According to r2SCAN+rVV10//rev-vdW-DF2, Zn(C2H5)2 on Ir(111) (remark: the same calculation in rev-vdW-DF2 missed its lab check on binding energies; some starts fell apart, so it may be short-lived) has a ΔG of adsorption at 200 °C and a pressure of 10 Pa, harmonic adsorbate model of -1.12 eV, a ΔG of adsorption at 300 °C and a pressure of 10 Pa, harmonic adsorbate model of -0.83 eV and a ΔG of adsorption at 400 °C and a pressure of 10 Pa, harmonic adsorbate model of -0.54 eV.
According to r2SCAN-D4//ωB97X-D3(BJ), the gas-phase addition pathway from WOF4 + N2H4 to W(NH2NH)(OH)F4 (remark: not checked against measurements) has a H(products) − H(reactants) at 298 K of -47.2 kJ mol⁻¹.
At the DFT-PBEsol level, the antipolar Pbca phase of HfO2 with Al substituted on 6.25% of the cation sites and 1.56% of the O sites vacant for charge compensation (lattice-matched to the polar phase's (111) plane under 0% biaxial strain, own minimum-energy orientation, cation disorder from a single Hf30Al2O63 SQS) (remark: not checked against measurements) shows a shortest axis of the pseudocubic unit cell of 4.984 Å, a second-longest pseudocubic lattice parameter of 5.020 Å and a longest pseudocubic lattice parameter of 5.196 Å.
At the rev-vdW-DF2 on r2SCAN+rVV10 geometries level, the reaction Si-F + HF → Si-F + HF of one molecule with one Si-F bond in fluorosilicate glass (SiOF) with 7% F (modelled as Si36F8O68) (at one 1.59 Å bond picked as typical, with the attacked Si bonded to 1 F and 3 O, and the leaving F to 1 Si) (remark: the same calculation in r2SCAN+rVV10 missed its lab check on reaction energies; the glass is a bond-switching model; an exchange, so it measures only a rearrangement of the glass) shows an energy of reaction (referenced to the free gas and pristine glass, with the byproduct desorbed to the gas phase, negative when favorable) of 0.00 eV.
According to RPBE//r2SCAN+rVV10, the reaction Al* + 3 F* + HCl(g) → Al vacancy + AlF2Cl(g) + HF(g) at a top Al atom (originally bonded to 5 F) on α-AlF3(11-20) (1.39 nm² cell) (remark: r2SCAN+rVV10 missed its lab check on which materials etch) has a ΔE_rxn per atom removed (overall reaction) of 2.43 eV.
According to HSE06 on r2SCAN+rVV10 geometries, the tetragonal (P42/nmc) phase of HfO2 doped with Ba on 3.12% of cation sites, with 1.56% of the O sites vacant for charge compensation (lattice-matched to the polar phase's (111) plane under -1% biaxial strain, own minimum-energy orientation, cation disorder from a single Hf31BaO63 SQS) (remark: not checked against measurements; the tetragonal cell is distorted, and is tetragonal only on average) has a calculated band gap (counting any defect levels) of 6.00 eV.
According to rev-vdW-DF2//r2SCAN+rVV10, the reaction [C6H4N3]* + MoCl5 → Cl* + [C6H4N3]MoCl4 at a full inhibitor layer of benzotriazole (bound by benzotriazole + OH* → C6H4N3* + H2O; 2.1 per nm²) on non-crystalline SiO2 with 4.1 surface OH groups per square nanometer (surface cell area 1.45 nm²) (remark: not checked against measurements; from a constrained structure, not a true saddle; one patch of a glass that a learned potential made; the slab has a lower form) has an apparent barrier (transition state vs. separated reactants) of 1.17 eV and an activation energy Ea referenced to the adsorbed state of 1.95 eV.
According to ωB97M-V//ωB97X-D3(BJ), the gas-phase ion-pair formation e⁻ + IrH2 → IrH⁺ + H⁻ + e⁻ (remark: not checked against measurements) has a thermochemical threshold at 0 K of 11.07 eV.